Calculated properties

Within rev-vdW-DF2, ZrCp(NMe2)3 adsorbed on bare TiN(111), ending in Ti (coverage 0.68 per nm², intact) (remark: the same calculation in r2SCAN+rVV10 missed its lab check; may include a change of the slab's magnetic state; at best metastable, as a reacted form is lower in r2SCAN+rVV10) is found to have an adsorbate binding energy E$_b$ (more negative = stronger binding) of -3.42 eV.
the reaction Ir(hfac)(CO)2(g) + 3 CH3OH(g) → Ir(s) + 3/2 C2H2(g) + 7 CO(g) + 2 H2(g) + 6 HF(g) (hfac: hexafluoroacetylacetonate) was studied in RPBE//rev-vdW-DF2 (remark: this method missed its lab check, putting depositions too far uphill), where its reaction energy from total electronic energies equals 6.39 eV, its ΔG$_{rxn}$ (200 °C, each gas at 1 bar) equals -3.67 eV, its ΔG$_{rxn}$ (300 °C, each gas at 1 bar) equals -5.50 eV and its ΔG$_{rxn}$ (400 °C, each gas at 1 bar) equals -7.33 eV.